Calculated properties

Compound & Symmetry & Functional & Y 4d PDOS at E_F (states/eV/Y atom) & Pt 5d PDOS at E_F (states/eV/Pt atom) \\
\hline
Y3Mg2Pt3 & P63/mcm & r2SCAN & 0.98 & 0.14 \\